Calculated properties

| crystal | symmetry | system | functional | result |
|---|---|---|---|---|
| Hf3Zn2 | P4/mmm | (110) surface, 4.6 Å film | r2SCAN+SOC | density of electronic states g(E) within roughly 0.2 eV on either side of the Fermi level 0.988 states/eV per atom |
| Hf3Rh2PdAl3 | #189 | - | PET-OMat-S (machine-learned potential) | elastic stiffness c44 86.65 GPa; ν_VRH 0.333; aggregate compressional wave velocity VP 4.610 km s⁻¹; polycrystalline transverse sound velocity 2.309 km s⁻¹; Debye temperature (elastic) 298.8 K |